Simulation summary

1. Si(110) with every top Si atom bearing a single H, etch step (*Si)(*SiH)SiF2 + H2O(g) → (*Si)SiF2(OH) + *SiH2 (H2O breaking the Si-Si chain bond; once the site has reacted with 1 HF), 1.25 nm² cell: ωB97M-V//r²SCAN+rVV10 with a CCSD(T) cluster correction (remark: r2SCAN+rVV10 missed its lab check on barriers) Ea from the adsorbed state 1.55 eV, ETS − E_separated reactants 1.35 eV, reverse activation energy 1.47 eV
2. Lu:Hf₀.₅Zr₀.₅O₂ in the non-polar Pbcn phase, with Lu on 6.25% of cation sites and compensating V_O on 1.56% of O sites, stress-free, one quasi-random Hf15Zr15Lu2O63 cell: HSE06 on r²SCAN+rVV10 geometries (remark: not checked against measurements) total energy relative to the ferroelectric orthorhombic phase (Pca21) 55.9 meV per formula unit
3. diamond (C), Bᵢ, charge -1, no free-carrier scattering, 1e20 defects/cm³: PBEsol (partly with r²SCAN force constants) + T-matrix and Boltzmann transport (remark: the same calculation in r2SCAN missed its lab check on dopants that give free carriers; from a small supercell, whose images affect the defect strongly) lattice thermal conductivity at 300 K with defect scattering from force-constant changes only (defect mass neglected) 796 W/(m K)
4. Co + W system (two neutral atoms in free space), lowest electronic state found, relative to the separate atoms: scalar-relativistic CCSD(T) (remark: not checked against measurements) interatomic potential at 0.3 Å 10879.7 eV, interatomic potential at 0.35 Å 7187.6 eV, interatomic potential at 0.8 Å 386.3 eV, interatomic potential at 0.9 Å 220.2 eV
5. (001) silicon with a nitrided SiO₂ dielectric, regular Si-Si bond with added 2 F (charge 0; 1.3 Å into the Si from the interface; nearest its centre are Si at 1.1 Å, F at 1.2 Å and O at 1.9 Å) in a stack: PBEsol on HSE06 geometries (remark: atoms' shifts narrowly missed their lab check; one small model of the interface) initial-state Si 2p XPS shift produced by the defect at a single atomic site 1.1 Å from its center 0.53 eV, initial-state O 1s XPS shift produced by the defect at a single atomic site 1.9 Å from its center -0.11 eV, initial-state contribution to the defect-induced Si 2p binding-energy shift ΔEB of an individual atom 2.5 Å from the defect center (algebraically lower of 2 distinct shifts at that distance) -0.10 eV, initial-state Si 2p BE shift due to the defect for the atom with the higher of 2 distinct values 2.5 Å from its center -0.01 eV, initial-state Si 2p XPS shift produced by the defect at a single atomic site 2.8 Å from its center 0.61 eV, initial-state O 1s XPS shift produced by the defect at a single atomic site 3.1 Å from its center -0.02 eV
6. polar orthorhombic (Pca21) ZrO2 with Si on 6.25% of the cation sites, (111) film at 0% biaxial strain, one quasi-random Zr30Si2O64 cell: DFT-LDA (remark: not checked against measurements) unit-cell parameter a 5.225 Å, b 5.004 Å, unit-cell edge c 5.004 Å
7. Hf₂Si₂O₅N₂ with an amorphous structure, reaction Si-O + HF → Si-F + H-O of one molecule with one Si-O bond, at one 1.64 Å bond picked for a low transition state and for a low product, with the attacked Si bonded to 3 O and 1 N, and the leaving O to 1 Si and 2 Hf at angles of 90° and 138° to the bond, in the product: r²SCAN+rVV10 (remark: a learned potential made the glass; other bonds change too; the attacked bond doesn't fully break) Bader charge on the attacked Si atom 3.20 e, Bader charge of the leaving oxygen -1.45 e, Bader charge of the molecule-derived F -0.87 e, net Bader charge on the transferring H 0.66 e
8. reaction RhO(Cp)* → RhO* + (Cp)* on Rh(211): optB88-vdW//rev-vdW-DF2 (remark: the same calculation in rev-vdW-DF2 missed its lab check; a bond is so stretched that an adsorbate may be little more than its pieces; the saddle has no imaginary mode on a rigid slab) ETS − EIS, with the adsorbed reactant as initial state 0.21 eV
9. O-deficient, Co-doped monoclinic Hf₀.₅Zr₀.₅O₂ (P21/c), 6.25% of cation sites holding Co and 3.12% of O sites empty for charge neutrality, stress-free, one quasi-random Hf15Zr15Co2O62 cell: DFT (PBEsol) (remark: not checked against measurements) total energy relative to the ferroelectric orthorhombic phase (Pca21) -59.0 meV per formula unit
10. clean (100) surface of TiN, reaction [C4H9S]* + Ru(chd)(CO)3 → [C4H9S]Ru(chd)(CO)2* + CO (Ru(chd)(CO)3 = tricarbonyl(1,3-cyclohexadiene)ruthenium) at a full inhibitor layer of butanethiol (bound by BuSH → C4H9S* + ½ H2; 5.6 per nm²), less one molecule per cell,, 1.78 nm² cell, gas at 10 Pa: transition-state theory on r²SCAN+rVV10 (remark: not checked against measurements; a higher saddle may lie on the way; an unconfirmed saddle; other bonds change too; the reference layer relaxed to a lower form; with estimated vibrations) log10(net TOF / s⁻¹) at 150 °C, without competing reactions -29.9, log10(net TOF / s⁻¹) at 250 °C, without competing reactions -24.8, log10(net TOF / s⁻¹) at 350 °C, without competing reactions -21.2
11. the gas-phase dissociation CF3COMe⁺ → CF3⁺ + CH3CO, parent molecule: 1,1,1-trifluoroacetone: ωB97M-V//ωB97X-D3(BJ) (remark: not checked against measurements) E_diss at 0 K 2.12 eV
12. Pbcn-HfO₂ containing 6.25 at.% Sc (cation basis) and 3.12 at.% F (anion basis), stress-free, one quasi-random Hf30Sc2O62F2 cell: DFT (PBEsol) (remark: not checked against measurements) total energy relative to the ferroelectric orthorhombic phase (Pca21) 69.0 meV per formula unit
13. NiAl [Pm-3m], F bound to the Ni vacancy, F next to 2 Al, including the vacancy's formation, F taken from F2 gas, removed Ni referred to the pure element: RPBE on rescaled r²SCAN geometries (remark: not checked against measurements) energy of solution ΔE_sol (ZPE not included) -0.48 eV, ΔE_sol (with r2SCAN ZPE correction) -0.46 eV
14. a-InGaZnO₄ cooled at a rate of 270 × 10¹² K/s, O atom (bonded to 3 Ga at 1.89 to 1.94 Å), defect-free, quenched sample 1: HSE06 on r²SCAN geometries (remark: such values missed their lab check; a learned potential made the glass) ¹⁷O quadrupolar coupling constant C_Q 5.11 MHz
15. a Ge dangling bond (backed by two Si and one Ge) near the interface of SiO2 on relaxed Si0.5Ge0.5(001), 0.9 Å into the Si0.5Ge0.5 from interface 1: hybrid DFT (HSE06) (remark: one site in one model; this method failed its lab check on Si and SiC) 0/-1 trap level above the Si₀.₅Ge₀.₅ valence band edge 0.30 eV, EC − Et (0/-1, Si₀.₅Ge₀.₅) 0.63 eV, E(0/-1) − EV, with EV of amorphous SiO₂ 4.58 eV, thermodynamic transition level (0/-1), energy below the conduction band minimum of amorphous SiO₂ 2.89 eV
16. 4H-SiC, Al_Si–Oᵢ complex, 4H polytype, charge 0, spin 1/2, on the quasi-cubic site of Si, about Cs symmetry, nucleus: C with 3 Si at 1.86 to 1.88 Å and 1 Al at 1.97 Å, 3.07 Å from the atom with the most spin: hybrid DFT (HSE06) ¹³C Fermi contact term a 30.9 MHz, ¹³C anisotropic hyperfine parameter b (A∥ = a + 2b) 5.26 MHz, spin density integrated over the atom's Voronoi cell 0.052 electrons, integrated s spin density inside the atomic PAW sphere 0.005 electrons, net p-electron spin within the atom's projector augmented-wave sphere 0.028 electrons
17. cubic Ti₂C: RPBE//rev-vdW-DF2 (remark: not checked against measurements) Gibbs formation energy at 200 °C, harmonic phonons -0.640 eV atom⁻¹, Gibbs formation energy at 300 °C, harmonic phonons -0.635 eV atom⁻¹, Gibbs formation energy at 400 °C, harmonic phonons -0.631 eV atom⁻¹
18. gas-phase reaction Al(N(CH3)2)(C2H5)2 → Al(N(CH3)2)(C2H5) + C2H5: a collision-limit estimate on ωB97M(2)//PBE0-D3(BJ) with Lindemann falloff (remark: not checked against measurements) log10(k_max / s⁻¹) at 300 °C in 100 Pa N₂, with k_max an upper bound on the rate constant -10.2
19. O_i defect in amorphous In-Ga-Zn oxide, cation ratio In:Ga:Zn = 1:4:1, at a site where it rests at charge 0 as a peroxide ion, with O bonded to Ga at 2.03 Å, Ga at 2.10 Å, and O bonded to Zn at 2.03 Å, In at 2.17 Å, In at 2.25 Å: HISS (remark: a learned potential made the glass; not checked against measurements, and a related check on crystals missed; one site in one model) (0/2-) transition level below the conduction band 1.94 eV, (0/2-) transition level above the valence band 2.00 eV
20. the aqueous oxidation of the Ge-H bond of Ge(SiH3)2F-H (a cluster model of SiGe) by H2O2, 3 further explicit waters, etchant at 1 mol/L, an alternative to the lowest path found, one-step oxidation: ωB97M-V/C-PCM//B3LYP-D4 (remark: this method missed its lab check; probably too high, as this functional overestimates saddles with a long O-O bond; ωB97M-V's barriers for Ge and SiGe are far above those from measured etch rates) free energy of activation ΔG_act (25 °C, max. rise from reactants or any prior minimum) 163.1 kJ/mol
21. La-doped antipolar orthorhombic Pbca ZrO₂ with 12.5% La on the cation sites and 3.12% charge-compensating O vacancies on the O sites, stress-free, one quasi-random Zr28La4O62 cell: r²SCAN+rVV10 V per cation 35.03 Å³
22. formation of [Ge(H₂PO₄)₂(OH)₂(H₂O)] and H₂O from [Ge(H₂PO₄)(OH)₃(H₂O)] and H₃PO₄ in aqueous solution, ligand, in any protonation state: phosphate: LC-ωPBE-D3(BJ)/SMD//B3LYP-D4 with no outer waters (remark: not checked against measurements, and ωB97M-V/SMD's mean absolute error on binding constants is 8.1 log units) log10 equilibrium constant (25 °C) 1.1
23. Hf(NEtMe)4 adsorbed on hydroxylated monoclinic ZrO2(-111), with 4.5 bridging OH per nm², coverage 0.75 per nm², reacted: HfC12H33N4 (with H from the surface, on O and Zr): RPBE-D3//r²SCAN+rVV10 (remark: not checked against measurements; other products may be lower) ΔE_ads, reactive, from the gas phase (exothermic < 0) -2.26 eV
24. Ti₂AlN [P6₃/mmc], vacancy-mediated migration of Cu, on Al's site, paired with a vacancy of Al: RPBE on r²SCAN geometries (remark: not checked against measurements; activation energies built on it missed their lab check) migration barrier within the (001) plane 0.73 eV, energy of the highest solute–vacancy exchange transition state above the lowest-energy solute–vacancy pair 0.63 eV
25. Li + Bi system (two neutral atoms in free space), lowest electronic state found, relative to the separate atoms: scalar-relativistic Hartree-Fock (remark: not checked against measurements) interatomic potential at 0.125 Å 10164.1 eV, interatomic potential at 0.15 Å 7209.9 eV, interatomic potential at 0.2 Å 4024.6 eV, interatomic potential at 0.25 Å 2507.2 eV, interatomic potential at 0.3 Å 1669.5 eV, interatomic potential at 0.35 Å 1151.7 eV
26. gas-phase reaction WCl6 + HF → WFCl5 + HCl: ωB97M(2)//PBE0-D3(BJ) 298 K reaction enthalpy -25.3 kJ/mol
27. Ru(0001), with a quarter layer of O in hcp hollows (2×2), O atom (bonded to C and Si, and to Ru of the surface; one of 2 alike) of intact adsorbed Si(OEt)4, coverage 0.99 per nm²: RPBE ΔSCF on r²SCAN+rVV10 geometries (remark: not checked against measurements) core-level O 1s binding-energy shift (relative to O bonded to C and Si in gaseous Si(OEt)4, after adding the adsorbate-free surface's work function) -0.03 eV
28. lone Ar atom on a single substrate-free layer of pristine 2D h-BN, in its physisorption well: r²SCAN+rVV10 absolute height relative to the sheet midplane 3.30 Å, QTAIM charge of Ar 0.00 e, nearest-neighbour Ar(guest)–B(sheet) separation 3.56 Å, nearest-neighbour Ar(guest)–N(sheet) separation 3.55 Å, maximum displacement d_max of any atom in the sheet 0.02 Å, M_tot (spin) 0.00 μB
29. CoCp2 adsorbed on fluorinated wurtzite ZnO(10-10), with 11.9 F per nm², coverage 0.75 per nm², intact: r²SCAN+rVV10 (remark: a self-trapped state could be lower; the gap nearly closes, so it's sensitive to the cell and method; the surface is metastable, as it has a lower form) nearest nonbonded approach of adsorbate H to surface O 2.11 Å, largest change in Co–C bond distance upon adsorption -0.107 Å, largest C-C bond length change, adsorbed minus free molecule 0.019 Å
30. Ge dangling bond (back-bonds to two Ge and one Si) near the interface of SiO₂ on strain-relaxed Si₀.₂₅Ge₀.₇₅(001), 0.5 Å into the Si0.25Ge0.75 from interface 2, total charge +1, reaction: Ge-H + H in a bond of the channel → bare Ge + H2: DFT (r2SCAN) (remark: one path at one site in one model; the same calculation in HSE06 missed its lab check) reverse activation energy 0.82 eV
31. amorphous In-Zn oxide (In:Zn = 1:3), Zn atom (bonded to 4 O; 3.25 Å from the defect) at an O vacancy holding two H (charge 0; as two H on metals; the missing O was bonded to 1 In and 3 Zn; nearest metals Zn at 2.1 Å, Zn at 2.1 Å, Zn at 2.3 Å, In at 2.3 Å and Zn at 3.2 Å): HSE06 on r²SCAN geometries (remark: such values missed their lab check; a learned potential made the glass) C_Q(⁶⁷Zn) 17.4 MHz
32. O-site F in amorphous Ga-Zn mixed oxide ([Ga]:[Zn] = 2:1), at an O site originally bonded to Ga at 1.80 Å, Ga at 1.84 Å, Zn at 2.13 Å, Fermi level at the conduction band minimum, against ½F2 and ½O2: HISS (remark: a learned potential made the glass; not checked against measurements; one site in one model; the ion has left its site, so it's more like an interstitial near a neutral vacancy) formation energy in charge state -1 -0.47 eV